Calculated properties

Formula, Symmetry, System, Theory, Remark, Result, experiment
Ga4AlPAs4, Cm, -, GFN1-xTB (tight binding), -, V/N 23.2 Å^3/atom, -
TlFeGeO4, P213, -, PBE+U, -, largest on-site spin moment 4.240 μ_B, -
B2 TlCl, -, -, PBEsol, -, m_e* 0.21 m_0, "electron mass = 0.56 m_e (polaron mass, cyclotron resonance)"
MgZn4O5, I-4m2, -1.5% uniaxial strain parallel to [001], SevenNet-0 (machine-learned potential), -, E_strain 0.415 meV atom⁻¹; uniaxial stress (tension positive) -0.695 GPa, -
defect chalcopyrite ZnGa2S4, -, ε_biax = -1% in the (001) plane, SCAN, -, calculated electronic band gap 2.88 eV, -
AuBe5-type HfNi5, -, -, LAK, doubtful: it includes the strain energy of another functional's geometry, formation energy from the elements -0.24 eV atom⁻¹, -
LiAgF2, Pmn21, -, PBE0@PBE, -, calculated electronic band gap 3.77 eV, -
Sc2PCl, Fmmm, -, PBEsol, -, formation energy from the elements -1.25 eV atom⁻¹, -
InSe, Pnnm, -, PBEsol, -, mass per unit volume 6.345 g/cm3; average nearest-neighbor distance 2.641 Å; unit-cell parameter a 4.464 Å; cell parameter along the b axis 11.03 Å; c 4.121 Å; average of the 3 shortest interatomic distances from the Se site 2.685 Å, InSe (phase not stated): density = 5.55 g/cm³
Fe3Pd7Ga4, R3, -, PBE, -, unit-cell parameter a 11.54 Å; c 5.371 Å, -
Sb2TiAlO6, Pmm2, -, LDA, -, total magnetic moment per atom 0.06 μB per atom, -
K2CdF2Br2, P4/mmm, -, rev-vdW-DF2, -, V/N 27.4 Å^3/atom, -
MoS2, -, "2D form, biaxial in-plane strain ε = +0.8%", GFN1-xTB (tight binding), -, calculated electronic band gap 1.11 eV, -
Li2ZrTeO6, R3, ε_biax = -0.8% in the (0001) plane, LDA+SOC, -, m_e* 0.84 m_0, -
Ti2CdN2, P4mm, external pressure of 10 GPa, PBEsol, -, unit-cell parameter a 3.837 Å; c 4.922 Å; mass per unit volume 5.412 g/cm3; average nearest-neighbor distance 1.998 Å; average Cd-site bond length (first coordination sphere) 2.131 Å, -
Ta3NbC2N2, P3m1, +1% uniaxial strain parallel to [0001], PBE, -, V/N 13.7 Å^3/atom, -
PtPdSi, F-43m, -, r²SCAN, without LO-TO splitting, maximum zone-center phonon frequency (no LO-TO splitting) 325 cm⁻¹, -
In4N3Sb, Pmm2, -, r²SCAN, -, mass per unit volume 6.750 g/cm3; average nearest-neighbor distance 2.267 Å; unit-cell parameter a 3.557 Å; cell parameter along the b axis 7.960 Å; c 5.412 Å; average of the 4 shortest interatomic distances from the Sb site 2.840 Å, -
Al2GeSiO7, Cm, -, r²SCAN, -, mass per unit volume 3.861 g/cm3; average nearest-neighbor distance 1.696 Å; unit-cell parameter a 6.350 Å; cell parameter along the b axis 7.811 Å; c 4.915 Å; cell angle beta (conventional cell) 109.8 °, -
CsLiS, P63/mmc, -, r²SCAN, -, modulus of rigidity (Hill average) 17.27 GPa; polycrystalline Young's modulus (Hill) 42.27 GPa; elastic stiffness constant C11 49.33 GPa; elastic stiffness constant C12 13.91 GPa; elastic stiffness constant C13 12.66 GPa, -
Mo2HfCN2, I4/mmm, -, PBE, -, calculated electronic band gap 0.00 eV, -
cubic Mg2Ge, -, -, PBE, doubtful: the gap is so narrow that the bands may be crossed or inverted, "calculated direct gap E_g,dir 1.119 eV", "smallest direct gap = 1.64 eV (antifluorite, E0 transition at k = 0, tentative assignment, electroreflectance)"
KScSTe, Pmm2, -, revPBE, -, V/N 38.1 Å^3/atom, -
GaAl3N4, P3m1, -, PET-OMat-S+D3(BJ) (machine-learned potential), -, formation energy from the elements -1.32 eV atom⁻¹, -